Calculated properties

compound, symmetry, system, theory, remark, result
BiAgBa, P6₃/mmc, -3% equibiaxial strain in (112̄0), PBEsol, -, strain along the (112̄0) plane normal 1.902 %
rhombohedral AlBiO₃, R3c, uniaxially strained by -1.2% along [112̄0], r2SCAN, -, energy relative to the unstrained structure 1.206 meV per atom; longitudinal stress in uniaxial tension (+) or compression (−) -2.762 GPa
Ni2CuIn, P4/mmm, -, PET-OMat-S (machine-learned potential), without LO-TO splitting, ω_max(Γ) 240 1/cm
Ru₂SrO₆, P3̄1m, -, AM05, -, ΔE_f -1.4 eV/atom
ZnLaPS, R3̄m, -, PBEsol, -, lowest ω_opt(Γ) (< 0 if imaginary) 56.96 1/cm
SnGa₃Co₄, R3̄m, -, PBEsol, -, lowest ω_opt(Γ) (< 0 if imaginary) 102.9 1/cm
C6H10O6, C2, at 6 GPa, TASK, -, hole effective mass (harmonic mean over directions) 1.888 mₑ
Ni₄PtFe₃, Pmmm, -, PBEsol, -, longest Ni bond length in the first coordination shell 2.577 Å